First-principles data

Calculations on Mo(CO)6 adsorbed on a full inhibitor layer of benzaldehyde (bound by benzaldehyde → benzaldehyde*; 2.2 per nm²), less one molecule per cell, on bare TiN(100) surface (supercell area of 1.78 nm²) with r²SCAN+rVV10 (remark: its electronic state is in doubt) yield a shortest O–Ti distance between the molecule and the surface (O in the molecule, Ti in the surface) of 2.11 Å, a shortest C–Ti distance between the molecule and the surface (C in the molecule, Ti in the surface) of 2.15 Å, an elevation of the precursor's Mo above the highest non-hydrogen atom of the undisturbed layer of -0.1 Å and a net molecular charge in the adsorbed state (Bader partitioning) of -1.19 e.